As measured, bulk InSe (rhombohedral, R3m) has a smallest direct gap of 1.35 eV. HSE06@PBE gives a 2D sheet of 3R-InSe (number of layers: 2) a calculated smallest direct gap of 1.679 eV.